According to WC, Sc2BC2 in I4/mmm, no. 139 ((001) in-plane biaxial strain of +1.5%) has a density of states within about 0.2 eV of the Fermi level of 0.381 states/eV per atom.

At the DFT-r2SCAN level, TiV3C3 in R3m (-1.5% biaxial strain in the (0001) plane) shows a density of states within about 0.2 eV of the Fermi level of 0.653 states/eV per atom, an energy relative to the unstrained cell of 6.201 meV/atom and a mean in-plane stress, positive in tension of -6.832 GPa.

According to vdW-DF-C09, Ni3In2Te2 in C2/m, no. 12 ((100) in-plane biaxial strain of +0.5%) has a density of states within about 0.2 eV of the Fermi level of 0.504 states/eV per atom, an energy relative to the unstrained cell of 0.458 meV/atom and a mean in-plane stress, positive in tension of 0.615 GPa.

According to v2-sregTM, MnSnPb in Ima2, no. 46 has a density of states within about 0.2 eV of the Fermi level of 0.574 states/eV per atom, a spin polarisation near the Fermi level of 1.85 % and a largest spin moment on one atom of 2.799 μB.

According to DFT-r2SCAN, Ni3Pt4Cu in P4/mmm, no. 123 (at 10 GPa) has a density of states within about 0.2 eV of the Fermi level of 0.830 states/eV per atom, a spin polarisation near the Fermi level of -55.35 % and a largest spin moment on one atom of 0.962 μB.

At the DFT-PBEsol level, a sheet of HfZrTaS6 (-1.2% biaxial strain in its plane) shows a density of states within about 0.2 eV of the Fermi level of 0.287 states/eV per atom, an energy relative to the unstrained cell of 3.641 meV/atom and a mean in-plane stress, positive in tension of -1.344 N/m.

According to DFT-PBEsol, TiPtGe in P2_1/m, no. 11 has a density of states within about 0.2 eV of the Fermi level of 0.685 states/eV per atom, a shear modulus (Hill average) of 55.74 GPa, a Young's modulus (Hill average) of 150.7 GPa, a Poisson's ratio (Hill average) of 0.351, a longitudinal speed of sound in a polycrystal of 4.602 km/s and a transverse speed of sound in a polycrystal of 2.203 km/s.

According to WC, NiSi2 in Fm-3m, no. 225 has a density of states within about 0.2 eV of the Fermi level of 0.296 states/eV per atom and a mean Fermi velocity of 6.771 10⁵ m/s.